Simulation summary

crystal	symmetry	system	theory	result
Cs6OBr4	R-3c	-	hybrid DFT (HSE06)	theoretical direct band gap 3.05 eV
cubic NbAl3 (niobium trialuminide)	No. 221	-	DFT (r2SCAN)	Wulff-averaged surface energy 0.86 J/m^2; area fraction of the dominant facet family in the Wulff shape 100 %; Wulff shape flatness 1; elongation of the Wulff shape 1; Wadell sphericity of the Wulff polyhedron 0.85; formation energy at a particle size of 5 nm -0.198 eV per atom
Ca3Ta2O8	I41/a	(211) surface	DFT (r2SCAN)	specific surface energy 1.01 J/m^2
high-temperature germanium disulfide	-	Au_Ge	r2SCAN+rVV10, against HSE06's band edges	donor depth below E_c 2.69 eV; acceptor transition level relative to the valence band maximum 1.53 eV; depth of the defect's deepest level from the nearer band edge 1.53 eV